{"formula": "Pb2SiGe3", "sg": "P3m1", "xc": "MS-PBEl", "formation energy from the elements [eV/atom]": 0.29}
{"formula": "Sc3InS6", "sg": "R3", "xc": "HSE06", "electron effective mass m* [m_0]": 0.72}
{"formula": "InAl3Sb4", "sg": "I-42m", "case": "-1% isotropic strain within the (100) plane", "xc": "PBEsol", "lowest optical phonon frequency at Γ (imaginary shown as negative) [cm^-1]": 50.37}
{"formula": "HfTiS4", "sg": "P-3m1", "case": "+3.6% equibiaxial strain in (0001), other strain components zero", "xc": "HSE06+D3(BJ)", "calculated bandgap energy [eV]": 1.18}
{"formula": "Cu2SbTe", "sg": "Amm2", "xc": "HSE06", "calculated bandgap energy [eV]": 0.00}
{"formula": "Ni3PdGa8", "sg": "Pm-3m", "xc": "MACE-MPA-0 (machine-learned potential)", "G_VRH [GPa]": 26.95, "E_Hill [GPa]": 73.53, "elastic stiffness coefficient c11 [GPa]": 112.7, "elastic stiffness coefficient c12 [GPa]": 79.11, "elastic stiffness coefficient c44 [GPa]": 36.98, "Hill-averaged Poisson ratio": 0.364}
{"formula": "Hf2ZnNi3Al2", "sg": "P-4m2", "xc": "HISS+SOC", "calculated bandgap energy [eV]": 0.00}
{"formula": "ScTiP2", "sg": "R-3m", "xc": "r2SCAN", "formation energy from the elements [eV/atom]": -1.47}